Calculated properties

* LaAg₂Sn₂ [P4/nmm]: DFT (r2SCAN) lanthanum 5d density of states at the Fermi energy per eV per lanthanum atom 0.70, lanthanum 4f density of states at the Fermi energy per eV per lanthanum atom 0.13, silver 4d density of states at the Fermi energy per eV per silver atom 0.085, tin 5s density of states at the Fermi energy per eV per tin atom 0.052, tin 5p density of states at the Fermi energy per eV per tin atom 0.48
* FrTlCl3 [Fm-3m]: r2SCAN+rVV10 NN Tl–Cl separation 2.60 Å, NN Fr–Cl separation 3.92 Å
* MnPd6Al [P4/mmm]: DFT (r2SCAN) saturation magnetic polarisation J_s 0.45 T, spin polarization P at the Fermi energy -14 %
* MoAlSi [Fdd2]: DFT (r2SCAN) mean Bader effective charge Q_B of Mo -0.74 e, mean Bader effective charge Q_B of Al 1.72 e, mean Bader effective charge Q_B of Si -0.97 e
* Sr₃CuPtO₆ [C2/c]: DFT (r2SCAN) elastic stiffness constant C44 54.9 GPa, elastic stiffness constant C55 72.5 GPa, elastic stiffness constant C66 49.1 GPa, elastic stiffness constant C15 11.9 GPa, elastic stiffness constant C25 -2.9 GPa, elastic stiffness constant C35 -4.5 GPa
* LaTaSi [P4/nmm]: DFT (r2SCAN) heat of formation -0.57 eV/atom
* YSc₂Al₉ [P4/mmm]: DFT (r2SCAN) interband contribution to ε_2 at 3 eV 20, interband contribution to ε_2 at 5 eV 11
* GdPdAuSi₂ [I4̄m2]: DFT (r2SCAN) gadolinium 5d density of states at the Fermi energy per eV per gadolinium atom 0.45, gadolinium 4f density of states at the Fermi energy per eV per gadolinium atom 0.043, palladium 4d density of states at the Fermi energy per eV per palladium atom 0.22, gold 5d density of states at the Fermi energy per eV per gold atom 0.098, silicon 3p density of states at the Fermi energy per eV per silicon atom 0.24